Crystal; Case; Functional; Remark; Result
bare TiN(100) surface; "reaction Ru(tmm)(CO)3 → Ru(tmm)(CO)2* + CO* (Ru(tmm)(CO)3 = tricarbonyl(trimethylenemethane)ruthenium) at a full inhibitor layer of benzotriazole (bound by benzotriazole → C6H4N3* + ½ H2; 5.0 per nm²), 1.78 nm² of surface per supercell"; rev-vdW-DF2//r²SCAN+rVV10; "not checked against measurements; a surface atom is drawn up, over an unknown barrier; from a constrained structure, not a true saddle; its electronic state is in doubt"; "transition-state energy referenced to the reactants at infinite separation 6.09 eV; transition-state energy relative to the adsorbed state 6.40 eV; E_TS(inhibited) − E_TS(uninhibited), each at its best site 6.38 eV"
organosilicate glass (SiCOH) with 25% of its bridges as Si-CH₂-Si (Si₃₂C₁₆O₄₈H₃₂ model); reaction Si-C + HCl → Si-Cl + H-C of one molecule with one Si-C bond, one typical bond, r = 1.86 Å, θ(Si–C–X) = 107°/110°/115°, nearest neighbors of attacked Si: 2 O and 2 C, of leaving C: 2 H and 2 Si; rev-vdW-DF2 on r²SCAN+rVV10 geometries; "barely checked against measurements; the glass is a bond-switching model; probably about 0.2 eV too low, to judge by coupled cluster on molecules"; "saddle-point energy (isolated molecule + pristine glass taken as zero) 1.86 eV; barrier height from the molecule's lowest-energy configuration adjacent to the bond 1.75 eV"
clean Ru(0001) surface; "reaction Ru(chd)(CO)3 → Ru(chd)(CO)2* + CO* (Ru(chd)(CO)3 = tricarbonyl(1,3-cyclohexadiene)ruthenium) at a full inhibitor layer of trimethoxy(propyl)silane (bound by Si(nPr)(OMe)3 → SiC6H15O3* + ½ H2; 1.9 per nm²), less one molecule per cell,, 1.57 nm² of surface per supercell"; rev-vdW-DF2//r²SCAN+rVV10; "not checked against measurements; an unconfirmed saddle"; "transition-state energy referenced to the reactants at infinite separation -3.47 eV; E_TS(inhibited) − E_TS(uninhibited), each at its best site -0.04 eV"
low-cristobalite SiO₂(101) with 4.9 single silanol groups per square nanometre; "reaction O-AlMe2* + H2O + H2O → O-AlMe(OH)* + CH4 + H2O (co-reactant's ligand exchange; following O-H* + AlMe3 → O-AlMe2* + CH4; the grafted Al is bonded to one O and one OH of the surface), slab model with a 1.63 nm² lateral cell"; RPBE//r²SCAN+rVV10; r2SCAN+rVV10 missed its lab check on barriers; "apparent barrier referenced to separated reactants -0.22 eV; reverse activation barrier measured from the adsorbed final state 1.31 eV; ΔE‡_overall, largest rise from any state to a subsequent one, desorption step included 0.35 eV"
amorphous Al2O3 with 7.2 OH per nm²; "reaction O-[C4H12NSi]* + Mo(NtBu)2(NMe2)2 → O-Mo(NtBu)2(NMe2)* + [C4H12NSi]NMe2 (Mo(NtBu)2(NMe2)2 = bis(tert-butylimido)bis(dimethylamido)molybdenum) at a full inhibitor layer of bis(dimethylamino)dimethylsilane (bound by SiMe2(NMe2)2 + H* → SiC4H12N* + C2H7N; 1.8 per nm²), 1.11 nm² cell"; HSE06-D3(BJ)//r²SCAN+rVV10; "not checked against measurements; a higher saddle may lie on the way; an unconfirmed saddle; one patch of a glass that a learned potential made; the slab has a lower form"; transition-state energy referenced to the reactants at infinite separation 2.94 eV
bare W(110); "reaction MoCl5 → MoCl4* + Cl* at a full inhibitor layer of 1,3-dimethylimidazol-2-ylidene (bound by IMe → C5H7N2* + ½ H2; 3.4 per nm²), less one molecule per cell,, 1.48 nm² cell"; r²SCAN+rVV10; "not checked against measurements; an unconfirmed saddle"; "transition-state energy referenced to the reactants at infinite separation -5.42 eV; E_TS(inhibited) − E_TS(uninhibited), each at its best site 1.34 eV"
a-HfO₂ slab with 6.7 surface OH per nm²; "reaction Hf(NMe2)4 → HfC8H24N4(H)* (in which the surface's O-H bond parts, with what it took from the surface in brackets; Hf(NMe2)4 = tetrakis(dimethylamido)hafnium) at a full inhibitor layer of (diethylamino)trimethylsilane (bound by SiMe3(NEt2) + H* → SiC3H9* + C4H11N; 2.5 per nm²), 1.19 nm² of surface per supercell"; optB88-vdW//r²SCAN+rVV10; "not checked against measurements; one patch of a glass that a learned potential made"; "transition-state energy referenced to the reactants at infinite separation -0.76 eV; transition-state energy relative to the adsorbed state 0.39 eV; E_TS(inhibited) − E_TS(uninhibited), each at its best site 1.52 eV"
a-Ta₂O₅ slab with 4.7 surface OH per nm²; "reaction O-H* + MoCl5 → O-MoCl4* + HCl at a full inhibitor layer of ethanol (bound by EtOH + OH* → C2H5O* + H2O; 4.7 per nm²), less one molecule per cell,, 1.27 nm² of surface per supercell"; HSE06-D3(BJ)//r²SCAN+rVV10; "not checked against measurements; a surface atom is drawn up, over an unknown barrier; one patch of a glass that a learned potential made; the slab has a lower form; the top may be a constrained point on the way into the layer"; "transition-state energy referenced to the reactants at infinite separation -0.33 eV; E_TS(inhibited) − E_TS(uninhibited), each at its best site 2.12 eV"
clean Cu(111) surface; "reaction HfCp(NMe2)3 → C11H22HfN3* + H* (by C-H scission; HfCp(NMe2)3 = (cyclopentadienyl)tris(dimethylamido)hafnium) at a full inhibitor layer of benzenethiol (bound by PhSH → C6H5S* + ½ H2; 5.4 per nm²), less one molecule per cell,, 1.48 nm² of surface per supercell"; rev-vdW-DF2//r²SCAN+rVV10; "not checked against measurements; a higher saddle may lie on the way; a surface atom is drawn up, over an unknown barrier; an unconfirmed saddle"; "transition-state energy referenced to the reactants at infinite separation 2.38 eV; transition-state energy relative to the adsorbed state 2.97 eV; E_TS(inhibited) − E_TS(uninhibited), each at its best site 2.73 eV"
a-TiO₂ slab with 4.1 surface OH per nm²; "reaction O-H* + HfCl4 → O-HfCl3* + HCl at a full inhibitor layer of pyridine (bound by pyridine + H* → C5H6N*; 1.4 per nm²), 1.46 nm² of surface per supercell"; HSE06-D3(BJ)//r²SCAN+rVV10; "not checked against measurements; from a constrained structure, not a true saddle; includes a rearrangement of the surface; one patch of a glass that a learned potential made; the reference layer relaxed to a lower form"; "transition-state energy referenced to the reactants at infinite separation -1.37 eV; transition-state energy relative to the adsorbed state 0.36 eV; E_TS(inhibited) − E_TS(uninhibited), each at its best site 0.30 eV"
a-InGaZnO₄ slab with 6.9 surface OH per nm²; "reaction O-[C3H9Si]* + Ru(EtCp)2 → O-Ru(EtCp)* + [C3H9Si]EtCp (Ru(EtCp)2 = bis(ethylcyclopentadienyl)ruthenium) at a full inhibitor layer of (dimethylamino)trimethylsilane (bound by SiMe3(NMe2) + H* → SiC3H9* + C2H7N; 3.4 per nm²), 1.16 nm² of surface per supercell"; rev-vdW-DF2//r²SCAN+rVV10; "not checked against measurements; from a constrained structure, not a true saddle; one patch of a glass that a learned potential made; the slab has a lower form"; transition-state energy referenced to the reactants at infinite separation 5.51 eV
a-SiOCN (11 at.% H, Si₄₀O₄₀N₁₈C₁₀H₁₄ supercell); reaction Si-O + H2O → Si-OH + H-O of one molecule with one Si-O bond, at one 1.67 Å bond selected for a low product energy, attacked Si coordinated by 3 O and 1 C, leaving O by 2 Si, Si–O–Si angle 172°; r²SCAN+rVV10; "barely checked against measurements; the glass is a bond-switching model; probably about 0.2 eV too low, to judge by coupled cluster on molecules"; "saddle-point energy (isolated molecule + pristine glass taken as zero) 0.99 eV; barrier height from the molecule's lowest-energy configuration adjacent to the bond 1.60 eV"